Computed values

- Ta₂SrO₆ (C2/m, No. 12): r²SCAN stiffness coefficient c11 153 GPa, stiffness coefficient c12 80.4 GPa, stiffness coefficient c13 73.1 GPa, stiffness coefficient c22 265 GPa, stiffness coefficient c23 50.5 GPa, stiffness coefficient c33 136 GPa
- FeSn₂V₃P₆O₂₄ (P1, No. 1): r2SCAN+U stiffness coefficient c11 98.4 GPa, stiffness coefficient c12 -6.1 GPa, stiffness coefficient c13 37.6 GPa, stiffness coefficient c22 98.3 GPa, stiffness coefficient c23 38.5 GPa, stiffness coefficient c33 127 GPa
- ZrNiAl-type SnPdYb: r²SCAN stiffness coefficient c11 134 GPa, stiffness coefficient c12 59.7 GPa, stiffness coefficient c13 76.4 GPa, stiffness coefficient c33 89.6 GPa, stiffness coefficient c44 45.2 GPa
- GaSb₃Se₆ (Cmc2₁, No. 36): r2SCAN+rVV10 (remark: elastically unstable) stiffness coefficient c44 4.7 GPa, stiffness coefficient c55 14.0 GPa, stiffness coefficient c66 -8.7 GPa
- ZnBaOS (Cmcm, No. 63): r²SCAN stiffness coefficient c11 136 GPa, stiffness coefficient c12 56.1 GPa, stiffness coefficient c13 22.2 GPa, stiffness coefficient c22 101 GPa, stiffness coefficient c23 30.7 GPa, stiffness coefficient c33 149 GPa
- Cu₄Ca₃ (Cmcm, No. 63): r²SCAN stiffness coefficient c11 84.1 GPa, stiffness coefficient c12 36.7 GPa, stiffness coefficient c13 44.2 GPa, stiffness coefficient c22 69.6 GPa, stiffness coefficient c23 37.3 GPa, stiffness coefficient c33 74.3 GPa
- MgAu4Zn3 (P4/mmm): r²SCAN stiffness coefficient c11 177 GPa, stiffness coefficient c12 73.0 GPa, stiffness coefficient c13 118 GPa, stiffness coefficient c33 125 GPa, stiffness coefficient c44 55.5 GPa, stiffness coefficient c66 9.9 GPa
- CuNi (P4/nmm, No. 129): r²SCAN stiffness coefficient c11 322 GPa, stiffness coefficient c12 87.4 GPa, stiffness coefficient c13 159 GPa, stiffness coefficient c33 241 GPa, stiffness coefficient c44 111 GPa, stiffness coefficient c66 47.3 GPa